DFT results

MPB, on r2SCAN with the gap of HSE06 predicts that monoclinic lanthanum metaborate (LaB3O6) in Cc has a shortest wavelength at which a waveguide's dispersion is anomalous of 471 nm.